ordered HgAs1.5P0.5 in #6 | DFT-r2SCAN | calculated band gap 0.00 eV
strontium peroxide (SrO2) in #139 | rev-vdW-DF2 | net magnetic moment 0.00 μB/atom
HfNiGe in F-43m | r²SCAN+rVV10 | net magnetic moment 0.00 μB/atom
Mo2Si2P5 in #160, (0001) surface plane | r²SCAN+D4 | surface energy 0.15 J/m2
NdAg3As in #129 | BEEF-vdW | formation energy -0.44 eV/atom
CsKCl in R3m | vdW-DF3-opt2 | density 2.24 g/cm³ | energy above competing phases 93 meV/atom | states at Fermi level 0.37 per eV per atom
CdIn2Sn in #123, (221) surface plane | DFT-r2SCAN | work function 3.94 eV
Ga2SbP in I-42d | Boltzmann equation in r²SCAN | share of the lattice thermal conductivity that is tunnelling between modes at 300 K by the Boltzmann equation in r2SCAN 0.49 % | ratio of the best direction's lattice thermal conductivity to the worst's at 300 K by the Boltzmann equation in r2SCAN 1.12 | lattice thermal conductivity in its worst direction at 300 K by the Boltzmann equation in r2SCAN 25.46 W/(m K) | mean width of the phonons, as a share of their frequency, at 300 K by the Boltzmann equation in r2SCAN 0.50 % | mean lattice thermal conductivity at 300 K by the Boltzmann equation in r2SCAN 27.49 W/(m K) | mean lattice thermal conductivity in r2SCAN at 300 K in grains of 20 nm 3.6 W/(m K)